DFT results

[r2SCAN] an O vacancy with 2 N in place of 2 O beside it near the interface of amorphous Al2O3 on amorphous InGaZn4O7, 0.2 Å into the amorphous Al2O3 from interface 1 (remark: one site in one model; a metastable level in HSE06; the glass itself may hold the carrier; a nearby site is lower; a lower state of another sort isn't counted; includes a wider rearrangement of the stack; the same calculation in HSE06 missed its lab check): E_t − E_v (+2/+1), a-InGaZn4O7 = 1.09 eV, E_t − E_v (+1/0), a-InGaZn4O7 = 0.92 eV
[HSE06] N_O defect near the interface between amorphous HfO2 and the amorphous InGaZn4O7 beneath it, 0.5 Å into the amorphous InGaZn4O7 from interface 1 (remark: one site in one model; a metastable level; the glass itself may hold the carrier; this method missed its lab check): E_t − E_v (+1/0), a-InGaZn4O7 = 1.80 eV, E_t − E_v (0/-1), a-InGaZn4O7 = 1.63 eV